{"compound": "InP", "space_group": "F-43m", "system": "interstitial Li at the intrinsic stacking fault on (111), charge +1", "method": "r²SCAN (VASP)", "Bader charge of Li (on the lowest site in the fault) [e]": 0.9, "shortest Li-P distance (on the lowest site in the fault) [Å]": 2.558, "Bader charge of Li (far from the fault) [e]": 0.9, "shortest Li-P distance (far from the fault) [Å]": 2.543}
{"compound": "Li atom dissolved interstitially in amorphous W50Si20N30", "system": "relaxed from the largest voids, mean over sites", "method": "DFT-r2SCAN", "remark": "a learned potential made the glass", "Bader charge of Li (at the easiest hop's saddle) [e]": 0.83, "Bader volume of Li (at the easiest hop's saddle) [Å³]": 2.6, "magnetic moment of Li (at the easiest hop's saddle) [μB]": 0, "distance from Li to its nearest atom (at the easiest hop's saddle) [Å]": 1.90}
{"compound": "α-quartz silica", "system": "pair made of carbon replacing oxygen and the lithium interstitial, charge -1, atom: Li with 4 O at 1.76 to 2.19 Å, part of the defect", "method": "DFT-r2SCAN", "Bader charge of Li (ground state) [e]": 0.86}
{"compound": "Li atom dissolved interstitially in amorphous MoN", "system": "relaxed from the largest voids, mean over sites", "method": "DFT-r2SCAN", "remark": "a learned potential made the glass", "Bader charge of Li (at rest) [e]": 0.87, "Bader volume of Li (at rest) [Å³]": 2.9, "magnetic moment of Li (at rest) [μB]": 0, "distance from Li to its nearest atom (at rest) [Å]": 1.99}
{"compound": "substitutional lithium on an tantalum site in a-Ta40W35Si25", "system": "mean over sites", "method": "DFT-r2SCAN", "remark": "a learned potential made the glass", "Bader charge of Li [e]": 0.83, "Bader volume of Li [Å³]": 3.0, "magnetic moment of Li [μB]": 0, "distance from Li to its nearest atom [Å]": 2.45}
{"compound": "tantalum", "space_group": "P4_2/mnm", "system": "interstitial lithium diffusion", "method": "DFT-r2SCAN", "Bader charge of Li (at the transition state) [e]": 0.76, "magnetic moment of Li (at the transition state) [μB]": 0, "relaxation volume (at the transition state) [Å³]": 11.8, "shortest Li-Ta distance (at the transition state) [Å]": 2.16}
{"compound": "diamond-cubic germanium", "space_group": "Fd-3m", "system": "pair made of substitutional tin and the lithium interstitial, at the measured lattice, charge +1, atom: Li with 9 Ge at 2.53 to 2.88 Å and 1 Sn at 2.89 Å, part of the defect", "method": "DFT-r2SCAN", "Bader charge of Li (ground state) [e]": 0.84}